HISS+SOC predicts that ScTiN (P-6m2) (on the lattice of ScZrN) has a density of states within about 0.2 eV of the Fermi level of 0.366 states/eV per atom. r2SCAN+SOC gives HfTiWSn (P4mm) a density of states within about 0.2 eV of the Fermi level of 0.519 states/eV per atom and a mean Fermi velocity of 3.438 10⁵ m/s.